monoclinic Cu2SiS3 (Cc) (at 2.5 GPa) was studied in HSE, where its maximum distance from S to its first-shell neighbors equals 2.342 Å and its volume change equals -2.931 %.
TaVB4 (Pmma) was studied in r²SCAN, where its density ρ equals 8.950 g/cm³, its mean nearest-neighbour distance equals 1.941 Å, its cell length a equals 3.050 Å, its b equals 3.177 Å, its c-axis length equals 10.54 Å and its ⟨dNN⟩ (Ta site, 12-fold coordination) equals 2.389 Å.
Within GLLB-SC, NaFeAlH6 (P312) (+0.75% biaxial strain in the (0001) plane) is found to have an electron band mass of 1.18 mₑ.
TiMo3Se7Te (P3m1) was studied in r2SCAN+D3(BJ), where its mean atomic volume equals 21 Å3/atom.
Within GGA-PBEsol, ErHf2Ga4 (I4/mmm) is found to have a mean atomic volume of 19 Å3/atom.
LiScBi2O6 (R3) was studied in GGA-PBEsol (remark: without LO-TO splitting), where its highest optical phonon frequency at Γ equals 548 cm^-1.
Pd3Zn8 (C2/m) was studied in GGA-PBEsol, where its ⟨dNN⟩ (Pd site, 12-fold coordination) equals 2.691 Å.
Within GGA-PBEsol, PtPdSi (P4/nmm) is found to have a mean atomic volume of 15 Å3/atom.